According to HSE06+SOC, 2-MnP4 has an intrinsic conductivity per unit relaxation time (σ/τ) at T = 900 K of 0.00092 ×10¹⁸ per Ω m s.
According to r2SCAN, the 197Au Mössbauer spectrum of AuNi2Pt (space group No. 123) has a Mössbauer quadrupole splitting of gold of 0.68 mm/s, a principal EFG component V_zz at the Au site of 6.40 ×10²¹ V/m² and an EFG asymmetry parameter η at the Au site of 0.00.
According to r²SCAN with HSE06 band edges, an O dopant on a N site in CdN8Na4U3 (space group No. 166) (lattice site 18h, frac. coords 0.15 0.85 0.1, host decomposition products as atomic reservoirs) (remark: further charges may be stable) has a formation energy in the +1 charge state with the Fermi level at the valence band maximum of -0.82 eV and a formation energy in the 0 charge state with the Fermi level at the valence band maximum of 0.44 eV.
At the r²SCAN+rVV10 shifted to the HSE06 gap level, C16H8BrClF3NO (space group P-1) shows an Abbe number V_d of 8.2.